Calculated properties

Formula	System	Method	Remark	Ionisation energy on the higher-vacuum-level side [eV]	Ionization energy of the surface with the lower vacuum level [eV]	Electron affinity of the surface with the higher vacuum level [eV]	Electron affinity χ at the face with the lower vacuum level [eV]	Calculated energy band gap (counting any surface states) [eV]
substrate-free ZrO2 film 6 cation layers thick, cut parallel to the (-111) plane of the monoclinic P21/c crystal	bare, doped with 1 Ti for Zr per 44 Å² cell, dopants in the middle layers	one-shot HSE06 on r2SCAN+rVV10 orbitals and geometries	not checked against measurements; the k-mesh can miss a band edge	7.60	7.52	2.77	2.69	4.8